r2SCAN gives HfN (hafnium(III) nitride) (space group Fm-3m) (tensile loading in the [110] direction, uniaxial stress state) (remark: past the first instability in r2SCAN) a d(Hf–N) of the most stretched bond at tensile strain ε = 20% of 2.446 Å, a d(Hf–N) of the most stretched bond at tensile strain ε = 22.5% of 2.475 Å, a d(Hf–N) of the most stretched bond at tensile strain ε = 25% of 2.504 Å, a d(Hf–N) of the most stretched bond at tensile strain ε = 27.5% of 2.533 Å, a d(Hf–N) of the most stretched bond at tensile strain ε = 30% of 2.565 Å and a d(Hf–N) of the most stretched bond at tensile strain ε = 32.5% of 2.598 Å.